First-principles data

compound & case & functional & remark & layer-resolved ECoN averaged over both slab faces, cation layer 1 from the surface & layer-resolved ECoN averaged over both slab faces, cation layer 2 from the surface & layer-resolved ECoN averaged over both slab faces, cation layer 3 from the surface \\
\hline
freestanding (001)-oriented tetragonal Hf₀.₅Zr₀.₅O₂ (P42/nmc) thin film with a thickness of 6 cation layers & 1 O replaced (2 Cl for each) per 26 Å² surface cell per side, layer-by-layer Hf/Zr ordering, indices of the 3.6 × 3.6 × 5.2 Å bulk cell & r2SCAN+rVV10 & not checked against measurements; the film left that phase as it relaxed, and what it became depends on the search & 5.4 & 6.8 & 6.7 \\